First-principles data

baddeleyite-type HfO₂, yttrium–silicon defect pair (Y_Hf–Si_Hf), charge 0, spin 1/2, about C1 symmetry, nucleus: Hf with 7 O at 2.01 to 2.27 Å, 2.12 Å from the atom with the most spin | HSE06 hybrid DFT (remark: a lower, rearranged state exists) | Voronoi atomic spin population ρ: -0.015 electrons | s-projected spin magnetization within the atom's PAW sphere: -0.001 electrons | l = 1 component of the spin population in the atom's PAW sphere: -0.001 electrons | d-projected spin magnetization within the atom's PAW sphere: -0.014 electrons
4H-SiC, titanium–carbon defect pair (Ti_Si–C_Si), 4H polytype, charge -1, spin 1/2, on the quasi-cubic site of Si and the quasi-cubic site of Si, about C1 symmetry, nucleus: Si with 4 C at 1.83 to 1.90 Å, 3.15 Å from the atom with the most spin | r²SCAN on HSE06 geometries | Voronoi atomic spin population ρ: 0.011 electrons